Calculated properties

MS-PBEl run on Sc2TaNbO8 (Immm) finished: mean atomic volume = 12.2 Å^3/atom
MGGAC run on Bi2STeI2, bromine substitutional on iodine (Br_I) (site 2 of 2) in a sheet, 1-in-12 replacement (remark: doubtful) finished: ionisation energy = 6.67 eV
EAM (force field) run on Pt8Mg (I4/mmm) finished: min. optical phonon freq. at Γ (imag. as negative) = 71.33 cm^-1
DFT (PBEsol) run on RbCl2F (P4/mmm), (110)-oriented surface, 8.4 Å thick layer finished: ionisation energy = 6.11 eV
Stillinger-Weber (force field) run on ordered HgS0.4Te0.6 (I-4m2) finished: c44 = 20.93 GPa, ν (Hill average) = 0.352, polycrystalline longitudinal elastic wave velocity v_l = 2.984 km s⁻¹, aggregate shear-wave velocity V_S = 1.426 km s⁻¹, θ_D from the mean sound velocity = 153.7 K
HSE06 hybrid DFT run on NiPtFe4, (110)-oriented slab, ca. 8 Å thick, in the ordered crystal's own setting, outermost Fe sites occupied by Cu finished: calculated E_gap = 0.00 eV
SevenNet-0 (machine-learned potential) run on Zr3Fe2Si4 (C2/m) finished: Hill shear modulus = 55.61 GPa, Hill Young's modulus E_H = 149.1 GPa, ν (Hill average) = 0.341, polycrystalline longitudinal elastic wave velocity v_l = 6.232 km s⁻¹, aggregate shear-wave velocity V_S = 3.064 km s⁻¹, θ_D from the mean sound velocity = 410.8 K
HSE06 hybrid DFT run on antifluorite Mg2C, gallium substitutional on magnesium (Ga_Mg), 1-in-16 replacement finished: calculated widest band gap in the vicinity of the Fermi level = 1.298 eV, calculated electronic gap between occupied and empty levels = 0.000 eV
PET-OMAD-S (machine-learned potential) run on Bi2Mg4Ba4SbAsH4 (Pm) finished: bulk modulus B_0 = 30 GPa
rev-vdW-DF2 run on TaSn4Se10 (P-3m1) (remark: doubtful: the cell's symmetry or starting geometry may have kept it from a lower structure) finished: density of electronic states g(E) within roughly 0.4 eV on either side of the Fermi level = 0.208 states/eV per atom
r2SCAN meta-GGA run on ordered Sr2NBr0.5I0.5 (R-3m), neutral strontium vacancy (V_Sr) (site 2 of 2), 32-atom simulation cell, with respect to the elemental phases finished: formation energy = 4.42 eV
DFT (PBEsol) run on FeNi2 (I4/mmm), (110) surface, 8.7 Å film finished: work function φ = 4.80 eV
DFT (PBEsol) run on ordered Ga0.4Al0.6As0.8Sb0.2 (Imm2), neutral aluminum vacancy (V_Al) (site 1 of 3), 30-atom simulation cell, with respect to the elemental phases finished: formation energy = 3.71 eV
r²SCANh run on AgCs4I3 (Cmmm), tellurium substitutional on iodine (Te_I) (site 2 of 2), 1-in-12 replacement (remark: doubtful: differences from other cells or methods may come from unequal k-meshes, smearings or other settings) finished: largest local magnetic moment (spin contribution) = 0.477 μB
HSE06 hybrid DFT run on InScS3, neutral scandium vacancy (V_Sc) in a sheet, supercell of 20 atoms (remark: doubtful: the cell, or its vacuum, may be too small for this result) finished: conduction band minimum below the vacuum level = 5.24 eV
r2SCAN meta-GGA run on SC16 GaAs, (001)-oriented surface, 6.9 Å thick layer finished: ionisation energy = 5.49 eV; vs measured: GaAs (F-43m): ionisation energy = 5.25 eV ((001) face, c(4x4) reconstruction, work function plus Fermi level position 0.4 eV)